Crystal & Space group & System & Functional & Remark & Result \\
\hline
tetragonal Ti2PdSi2 & P4/mbm, No. 127 & - & BEEF-vdW & - & calculated band gap Eg 0.00 eV \\
monoclinic Ba2CaPt7B2 & C2/m, No. 12 & neutral interstitial Pt (Pt_i), 36-atom cell, from the pure elements & r2SCAN+SOC & doubtful: it includes the strain energy of another functional's geometry & ΔEf 3.85 eV \\
trigonal Y2Pt4InAl & P-3m1, No. 164 & - & PBEsol & - & formation energy from the elements -1.04 eV per atom \\
tetragonal MnFe4Pt4Ni & P4mm, No. 99 & Ru substituting for Fe (RuFe) (site 2 of 4), 12.5% Ru & r2SCAN+rVV10 & not the ground state & N(E) within ~0.4 eV of EF 0.644 states/eV per atom; spin polarization P close to the Fermi level -32.69 %; net spin magnetization integrated over the cell 34.2 μB; maximum spin magnetic moment on a single atom 3.845 μB \\
rhombohedral HfZn3Ga3 & R-3m, No. 166 & Ni substituting for Zn (NiZn), 8.33% Ni & HSE06 & - & N(E) within ~0.4 eV of EF 0.299 states/eV per atom \\
orthorhombic WNiAl & Cmmm, No. 65 & - & PBEsol & - & N(E) within ~0.2 eV of EF 0.630 states/eV per atom; modulus of rigidity (Hill average) 72.62 GPa; isotropic Young's modulus in the Voigt–Reuss–Hill (VRH) scheme 196.0 GPa; Poisson's ratio νH in the Hill approximation 0.350; longitudinal acoustic velocity (polycrystalline average) 5.311 km s⁻¹; vt (polycrystal) 2.553 km s⁻¹ \\
tetragonal YSc2InN & P4/mmm, No. 123 & neutral Y antisite on the Sc site (YSc), 30-atom cell, from the pure elements & HSE06 & doubtful: it includes the strain energy of another functional's geometry & ΔEf 0.22 eV \\
triclinic Y2PbTe4 & P-1, No. 2 & neutral missing Te atom (VTe) (5-fold site), 35-atom cell, from the pure elements & PBEsol & - & ΔEf 2.79 eV \\
orthorhombic ZrNb2VN4 & Pmm2, No. 25 & Ti substituting for Nb (Ti_Nb) (site 1 of 2), 1 in 8 & OFR2 & - & N(E) within ~0.4 eV of EF 0.420 states/eV per atom \\
L10 FeNi & P4/mmm & (110) surface, 8.7 Å film & mBEEF & - & work function 4.58 eV \\
monoclinic BaScCuSe3 & P21/m, No. 11 & (010)-oriented surface, 4.0 Å film & HSE06 & - & valence band maximum below the vacuum level 5.74 eV \\
tetragonal Li2BaTiO4 & I-42m, No. 121 & neutral missing Ti atom (VTi), 32-atom cell & PBEsol+SOC & - & net spin magnetization integrated over the cell 3.997 μB; maximum spin magnetic moment on a single atom 0.594 μB; maximum magnitude of the site-projected orbital moment 0.004 μB \\
RuInO4 & P2/c & (001) surface, 7.8 Å film & PBEsol & not the ground state & net magnetization 0.06 μB/atom \\
GaSb & R-3m & neutral Ga-on-Sb antisite, 28-atom cell, Ga-rich & r²SCAN & - & ΔEf 0.74 eV \\
triclinic NaYP2S6 & P-1, No. 2 & neutral missing Y atom (VY), 40-atom cell, from the pure elements & PBEsol & - & ΔEf 8.32 eV \\
tetragonal V4MoIr5 & P4/mmm, No. 123 & (110)-oriented surface, 3.9 Å film & HSE06 & - & calculated band gap Eg 0.00 eV \\